First-principles data

Within HSE06-D3(BJ)//r2SCAN+rVV10 with a CCSD(T) cluster correction, the etch step (*Si)GeCl3 + HCl(g) → *SiH + GeCl4(g) (HCl breaking the last Ge-Si back bond) on H-Si(111) surface with each top Si atom singly terminated (cell area 1.15 nm²) (remark: not checked against measurements) is found to have an energy change on adsorption of the intact reactant (negative if bound) of -0.22 eV, a ΔE_rxn with reactants and products at infinite separation of 0.34 eV, an energy of the adsorbed products relative to the separated reactants of -0.04 eV and a desorption energy of the gas-phase product of 0.37 eV.